DFT (PBEsol) run on ZrNbCN (Pmma) (remark: without LO-TO splitting) finished: highest-frequency Γ mode without LO–TO splitting = 704 cm⁻¹
r2SCAN meta-GGA run on YScAu2Ge2 (P3m1), -0.8% biaxial strain in the (0001) plane (remark: without LO-TO splitting) finished: highest-frequency Γ mode without LO–TO splitting = 234 cm⁻¹
Stillinger-Weber (force field) run on tetragonal Zn5SeTe4 (I-4m2, no. 119) (remark: without LO-TO splitting) finished: highest-frequency Γ mode without LO–TO splitting = 304 cm⁻¹
HSE06 hybrid DFT run on monoclinic HfMo2O8 (C2/c, no. 15), (001)-plane biaxial strain: +2% (remark: doubtful: the cell may not be fully relaxed; without LO-TO splitting) finished: highest-frequency Γ mode without LO–TO splitting = 1077 cm⁻¹
DFT (PBEsol) run on rhombohedral GaAlN2 (R3m, no. 160), (0001)-plane biaxial strain: -1% (remark: without LO-TO splitting) finished: highest-frequency Γ mode without LO–TO splitting = 715 cm⁻¹
SOGGA run on cubic RhPdCuAl (F-43m, no. 216), pressurized to 3 GPa (remark: without LO-TO splitting) finished: highest-frequency Γ mode without LO–TO splitting = 309 cm⁻¹
HISS run on orthorhombic LuRhPtAu (Pmmm, no. 47) (remark: without LO-TO splitting) finished: highest-frequency Γ mode without LO–TO splitting = 174 cm⁻¹
PET-MAD-S 1.6 (machine-learned potential) run on CaAs2O6 (C2/m) (remark: without LO-TO splitting) finished: highest-frequency Γ mode without LO–TO splitting = 984 cm⁻¹
PET-OMat-S (machine-learned potential) run on rhombohedral ZrTi4VN6 (R3, no. 146) (remark: without LO-TO splitting) finished: highest-frequency Γ mode without LO–TO splitting = 681 cm⁻¹
DFT (PBEsol) run on monoclinic GaAlSSe2 (Cc, no. 9) (remark: without LO-TO splitting) finished: highest-frequency Γ mode without LO–TO splitting = 468 cm⁻¹
DFT (PBEsol) run on ScZrP2 (I41/amd) (remark: without LO-TO splitting) finished: highest-frequency Γ mode without LO–TO splitting = 351 cm⁻¹
DFT (PBEsol) run on rhombohedral Ba2GeAl (R3m, no. 160) (remark: without LO-TO splitting) finished: highest-frequency Γ mode without LO–TO splitting = 314 cm⁻¹
MACE-MPA-0 (machine-learned potential) run on tetragonal PtAu2Zn (I-4m2, no. 119) (remark: without LO-TO splitting) finished: highest-frequency Γ mode without LO–TO splitting = 143 cm⁻¹
HSE06 hybrid DFT run on rhombohedral FrPtF6 (R-3m, no. 166) (remark: doubtful: the cell isn't fully relaxed; without LO-TO splitting) finished: highest-frequency Γ mode without LO–TO splitting = 646 cm⁻¹
r2SCAN meta-GGA run on D03 Fe3Al (remark: without LO-TO splitting) finished: highest-frequency Γ mode without LO–TO splitting = 354 cm⁻¹
HSE06+D3(BJ) run on SeO2 (P42/mbc), +0.75% shear strain between [110] and [001] (remark: without LO-TO splitting) finished: highest-frequency Γ mode without LO–TO splitting = 972 cm⁻¹